Formula & Symmetry & System & Theory & Remark & Result \\
\hline
trigonal AuSnSb & No. 156 & - & PBEsol & - & near-Fermi-level density of states (DOS, window half-width ≈ 0.2 eV) 0.442 states/eV per atom; mean carrier speed at the Fermi energy 11.12 10⁵ m/s \\
cubic InNbCu4 & No. 216 & - & PBEsol+SOC & doubtful: a missing or small moment may come from starting with too little spin, or none & near-Fermi-level density of states (DOS, window half-width ≈ 0.2 eV) 1.202 states/eV per atom; highest spin moment of any atom 0.002 μ_B \\
tetragonal VSb2 (vanadium diantimonide) & No. 140 & in the unit cell of FeSb2 & SCAN & - & near-Fermi-level density of states (DOS, window half-width ≈ 0.2 eV) 0.737 states/eV per atom \\
Mo2Si & I4/mcm & - & r2SCAN+SOC & - & near-Fermi-level density of states (DOS, window half-width ≈ 0.2 eV) 0.723 states/eV per atom \\
Zr2N & P42/mnm & - & rev-vdW-DF2 & - & near-Fermi-level density of states (DOS, window half-width ≈ 0.2 eV) 0.516 states/eV per atom \\
hexagonal Cd4Pt2InAl & No. 187 & - & r²SCAN & - & near-Fermi-level density of states (DOS, window half-width ≈ 0.2 eV) 0.206 states/eV per atom \\
tetragonal YRuIrSi2 & No. 119 & - & optB88-vdW & - & near-Fermi-level density of states (DOS, window half-width ≈ 0.2 eV) 0.318 states/eV per atom \\
tetragonal Ti2Pt2Ni2InAl & No. 115 & at p = 6 GPa & vdW-DF3-opt2 & - & near-Fermi-level density of states (DOS, window half-width ≈ 0.2 eV) 0.794 states/eV per atom \\